Bi2AuK2Cs3 (space group R-3m), +3.6% shear strain between [0001] and [11-20] by PBEsol => direction-averaged hole mass mh (harmonic mean) 0.843 m_e, E(ε) − E(0) 0.778 meV/atom, τ_shear 0.173 GPa
Au2LuLaO6 (space group R32) by r2SCAN => density 10.01 g/cm3, mean distance to the closest neighbouring atom 2.167 angstrom, cell parameter a 5.903 angstrom, c lattice constant 13.25 angstrom, average Au-site bond length (6 nearest neighbors) 2.146 angstrom
SnNaScS4 (space group Imma) by HISS => conduction-band effective mass 0.29 m_e
U4Te3O4 (space group I4/mmm), +3% uniaxial strain along [001] by MACE-MPA-0 (machine-learned potential) => atomic volume 20.4 Å³ per atom
ZnAs2 (space group P-3m1) by LDA => N(E) within ~0.2 eV of EF 0.346 states/eV per atom, mean Fermi speed 9.567 10⁵ m/s
GaAg8 (space group I4/mmm), on the lattice of Ag8Pb by PBEsol => computed E_gap 0.00 eV
ordered Sn0.1Ge0.9 (space group I-4m2) by MACE-MPA-0 (machine-learned potential) => Hill shear modulus 34.11 GPa, VRH Young's modulus 87.49 GPa, elastic stiffness constant C11 119.6 GPa, elastic stiffness constant C12 31.53 GPa, elastic stiffness constant C13 50.99 GPa, elastic stiffness constant C33 96.88 GPa
MnFe5PtPd (space group Amm2) by GAM (remark: doubtful: it relaxed to a cell whose proportions differ from the given one's by over 8%) => magnetization M 2.44 μB/atom
MgSb2O6 (space group C2/m) by CHGNet 0.3.0+D3(BJ) (machine-learned potential) => lowest optical phonon frequency at Γ (imaginary shown as negative) -42.13 1/cm
HgInN3O6 (space group R3) by HSE06 => density 4.475 g/cm3, mean distance to the closest neighbouring atom 1.500 angstrom, cell parameter a 7.826 angstrom, c lattice constant 9.516 angstrom, average In-site bond length (6 nearest neighbors) 2.960 angstrom
ordered GeSe0.75Te0.25 (space group Pm), -0.8% uniaxial strain along [010] by r2SCAN+rVV10 => direction-averaged hole mass mh (harmonic mean) 0.378 m_e, E(ε) − E(0) 0.259 meV/atom, uniaxial stress σ (positive in tension) -0.427 GPa
Mg3Cd3SSe5 (space group P3m1) by M06-SX => conduction-band effective mass 0.17 m_e
WVSTe3 (space group P3m1), on the lattice of WMoSTe3 by SCAN => magnetization M 0.16 μB/atom
Au5CaSi2 (space group Immm), +1% uniaxial strain along [010] by r2SCAN => cell parameter a 4.245 angstrom, unit-cell parameter b 7.208 angstrom, c lattice constant 9.977 angstrom, density 11.76 g/cm3, mean distance to the closest neighbouring atom 2.512 angstrom, smallest first-neighbour distance of calcium 3.298 angstrom
La2Rh4FeP3 (space group P-4m2) by PET-OMat-S (machine-learned potential) => Hill shear modulus 63.25 GPa, VRH Young's modulus 165.9 GPa, elastic stiffness constant C11 215.8 GPa, elastic stiffness constant C12 107.0 GPa, elastic stiffness constant C13 112.7 GPa, elastic stiffness constant C33 228.2 GPa
SnSc3N2 (space group P63/mmc) by LDA => atomic volume 14.3 Å³ per atom